Simulation summary

Rh2CuNiAl2 (Fmm2) / vdW-DF (remark: doubtful: it includes the strain energy of another functional's geometry) / mixing energy relative to RhCuAl and RhNiAl in the Fmmm structure: 22.03 meV atom⁻¹
Rh4CuNi3Al4 (Amm2) / vdW-DF (remark: doubtful: it includes the strain energy of another functional's geometry) / mixing energy relative to RhCuAl and RhNiAl in the Fmmm structure: 10.71 meV atom⁻¹